Calculated properties

Task: estimate the HSE06 + one-dimensional multiphonon theory result for Ta at the Ga position in zinc-blende AsGa (space group F-43m) (net spin 1 μB at charge +1 and 2 μB at charge 0) (remark: from an extrapolated curve; other routes probably dominate; such values missed their lab check badly, and real capture can be far faster).
Answer: direct multiphonon capture cross-section at 300 K (hole capture at charge 0) 1e-23 cm², direct multiphonon capture cross-section at 450 K (hole capture at charge 0) 2e-22 cm², direct multiphonon capture coefficient at 300 K (hole capture at charge 0) 1.6e-16 cm³/s and activation energy of the capture cross-section near 300 K (hole capture at charge 0) 0.19 eV

Q: What does r2SCAN+rVV10 give for a bilayer of GaSe-type GaInS2 (S-In-Ga-S from the bottom) on GaSe-type GaInS2 (S-Ga-In-S from the bottom) sliding from AbbA BaaB to AbbA CbbC stacking (sites lettered from the bottom, anions in capitals) (remark: not checked against measurements)?
A: The lattice constant (fixed at the lone layer's) is 3.709 Å, the magnitude of the electrostatic potential step across a lone GaSe-type GaInS2 layer on this lattice is 0.405 V, the interlayer binding energy (in AbbA BaaB stacking) is 15.33 meV/Å², the sliding barrier (out of AbbA BaaB stacking) is 16.79 meV per unit cell, the sliding barrier per area (out of AbbA BaaB stacking) is 1.409 meV/Å² and the sliding barrier (out of AbbA CbbC stacking) is 11.01 meV per unit cell.

Q: What does hybrid DFT (HSE06) give for Sc at the Ti position in rhombohedral O6Pb2TiZr (space group R3m) (remark: this charge state isn't settled)?
A: The distance from the Sc atom to its nearest neighbour, O (charge +3) is 2.01 Å, the displacement of the Sc atom from the lattice site (charge +3) is 0.23 Å, the distance from the Sc atom to its nearest neighbour, O (charge -1) is 2.04 Å and the displacement of the Sc atom from the lattice site (charge -1) is 0.06 Å.

Task: estimate the rev-vdW-DF2 result for H2O on the hfac-covered Ru(0001) surface (1.3 hfac nm⁻²) (1.59 nm² cell, hfac: hexafluoroacetylacetonate) (remark: this method missed its lab check on clean surfaces; the clean surface's cell may differ in width).
Answer: change in adsorption energy from the clean surface (positive if weaker) -0.58 eV

Task: estimate the HSE06 on r2SCAN+rVV10 geometries result for a bilayer of MoSiGeN4 (N-Si-N-Mo-N-Ge-N from the bottom) on MoSi2N4 in AbBcBbA BcCaCcB stacking (sites lettered from the bottom, anions in capitals, strained to a common lattice) (remark: not checked against measurements).
Answer: valence band maximum relative to the vacuum above (at Γ) -6.218 eV, share of the valence band maximum on layer 1 from the bottom 88 %, share of the valence band maximum on layer 2 from the bottom 12 %, conduction band minimum relative to the vacuum above (at K) -4.212 eV, share of the conduction band minimum on layer 1 from the bottom 0.00 % and share of the conduction band minimum on layer 2 from the bottom 100 %

Q: What does PBEsol ΔSCF on r2SCAN+rVV10 geometries give for an N atom (in H3N2; bonded to 2 H and N, and to Pd of the surface) of the adsorbed product of the step N2H4 → NHNH2* + H* (N2H4 dissociates at a bond to H) on pristine Pd(111) (coverage 0.95 per nm²) (remark: not checked against measurements; the product may have lower forms)?
A: The core-level N 1s binding-energy shift (relative to N bonded to 2 H and N in gaseous N2H4, after adding the adsorbate-free surface's work function) is -0.33 eV.

Task: estimate the transition-state theory on rev-vdW-DF2//r2SCAN+rVV10 result for the etch step (*Ge)GeHF2 + H2O(g) → *GeH + GeHF2(OH)(g) (H2O breaking the last Ge-Ge back bond) on Ge(111) with a monolayer of H (one on each outermost Ge atom) (1.25 nm² cell) (remark: r2SCAN+rVV10 missed its lab check on barriers).
Answer: log10 of the rate of crossing the barrier in s⁻¹ (from the gas at 1 Torr, per free site, 25 °C) -20.6, log10 of the rate of crossing the barrier in s⁻¹ (from the gas at 1 Torr, per free site, 250 °C) -10.6, log10 of the rate of crossing the barrier in s⁻¹ (from the gas at 1 Torr, per free site, 600 °C) -5.0, log10 of the rate constant of crossing the barrier in s⁻¹ (from the adsorbed state, 25 °C) -14.9 and log10 of the rate constant of crossing the barrier in s⁻¹ (from the adsorbed state, 250 °C) -3.5

Task: estimate the ωB97X-D3(BJ) result for the gas-phase abstraction Rh(C2H4)2(acac) + Br → Rh(CH3C(O)CHC(CH2)O)(C2H4)2 + HBr (acac: acetylacetonate).
Answer: reaction entropy at 298 K and 1 bar 25.9 J/(mol K) and zero-point contribution to the reaction enthalpy -18.7 kJ/mol

Q: What does hybrid DFT (HSE06) give for a defect pair of Mg at the B position and C at the B position in cubic BN (space group F-43m) (in its lowest form at each charge) (remark: not checked against measurements)?
A: The change in formation energy at a hydrostatic volume change of -1.5% (charge +1, Fermi level at the valence band top) is 323 meV, the change in formation energy at a hydrostatic volume change of +1.5% (charge +1, Fermi level at the valence band top) is -316 meV, the change in formation energy at -2% biaxial strain in the (001) plane in the most favourable orientation (charge +1, Fermi level at the valence band top) is 695 meV, the change in formation energy at -1% strain under uniaxial stress along [110] in the most favourable orientation (charge +1, Fermi level at the valence band top) is 189 meV and the change in formation energy at +1% strain under uniaxial stress along [110] in the most favourable orientation (charge +1, Fermi level at the valence band top) is -155 meV.

Task: estimate the PBEsol ΔSCF on r2SCAN geometries result for Pb on Cd's site in zinc-blende CdTe (space group F-43m) (charge +2, atom: Cd with 4 Te at 2.81 to 2.93 Å, 4.7 Å from the defect) (remark: such values missed their lab check, which had only other elements; less sure, as charge may have moved towards the hole).
Answer: core-level Cd 3d binding-energy shift (relative to the perfect crystal) 0.50 eV

Q: What does optB88-vdW//rev-vdW-DF2 give for SiH2I2* dissociation into SiH2I* and I* on the Si-terminated (112) surface of tetragonal WSi2 with 12.9 preadsorbed O atoms per nm² (1.24 nm² cell) (remark: the same calculation in rev-vdW-DF2 missed its lab check on clean surfaces' barriers; the surface itself rearranges; may include a further rebuilding of the surface; only an estimate, as no saddle converged)?
A: The reverse activation barrier from the separately adsorbed products is 1.80 eV and the energy of the transition state relative to the gas-phase reactant is 0.59 eV.

Task: estimate the PBEsol ΔSCF on r2SCAN geometries result for a defect pair of Si at the La position and F at the O position in hexagonal La2O3 (charge 0, on the O site with 4 La at 2.37 to 2.45 Å, atom: Si with 3 O at 1.72 to 1.82 Å, part of the defect) (remark: such values missed their lab check; the frozen core may make Si's shifts 10 to 20% too large).
Answer: core-level Si 2p binding-energy shift (relative to Si on La's site at charge +1) -1.35 eV

Q: What does HSE06+D3(BJ)//r2SCAN+rVV10 give for one silicon atom adsorbed on a 1T-phase ZrS2 monolayer (remark: not checked against measurements; the program warned about an electronic state; may depend on the cell and k-mesh)?
A: The adsorption energy from the free atom (negative if bound) is -2.755 eV.

Task: estimate the DD-r2SCAN result for a defect pair of P at the N position and Fe at the Ga position in wurtzite GaN (space group P6_3mc) (in its lowest form at each charge) (remark: not checked against measurements).
Answer: lowest principal value of the elastic dipole (positive if it expands the crystal) (charge +1, Fermi level at the valence band top) 8.5 eV, middle principal value of the elastic dipole (positive if it expands the crystal) (charge +1, Fermi level at the valence band top) 21.7 eV and highest principal value of the elastic dipole (positive if it expands the crystal) (charge +1, Fermi level at the valence band top) 21.7 eV

Task: estimate the r2SCAN+rVV10 result for the band of the antisymmetric C-H stretch of CH3 bonded to Al (2 modes per cell) at the reacting site after the step AlMe3 → AlMe2* + Me* on bare Rh(111) (1.0 nm² cell) (remark: the product may have lower forms).
Answer: mean length of the stretching bonds 1.095 Å and Cartesian force constant between the bond's two atoms (along the bond) 30.1 eV/Å²

Task: estimate the r2SCAN on HSE06 geometries result for a defect pair of Zr at the Si position and P at the Si position in quartz (O2Si) (space group P3_221) (charge 0, spin 1/2, about C1 symmetry, nucleus: O with 1 Si at 1.63 Å and 1 P at 1.64 Å, 1.64 Å from the atom with the most spin) (remark: this charge is never the stable one).
Answer: quadrupole coupling eQVzz/h of ¹⁷O -6.18 MHz and net spin on the atom (in its Voronoi cell) 0.141 electrons